At the hybrid DFT (HSE06) level, the (001) surface of ZrPtGa2 (Pnma) (9.8 Å film) shows an electronic DOS in a window of about ±0.2 eV centered on the Fermi energy of 0.471 states/eV per atom.

According to hybrid DFT (HSE06), a (11-20) slab of Ca4PdAu2Ag (R-3m) (t_film = 10.1 Å) has an electronic DOS in a window of about ±0.2 eV centered on the Fermi energy of 0.458 states/eV per atom.

At the optB86b-vdW level, a (010) slab of MoCr (Cmmm) (t_film = 8.5 Å) shows an electronic DOS in a window of about ±0.2 eV centered on the Fermi energy of 1.089 states/eV per atom.

At the DFT (PBEsol) level, a film with its surfaces parallel to the (11-20) planes of Mg2YAs2 (thickness ≈ 11 Å, indices referred to the ordered cell, Al substituted for the outermost Mg) shows an electronic DOS in a window of about ±0.2 eV centered on the Fermi energy of 0.235 states/eV per atom.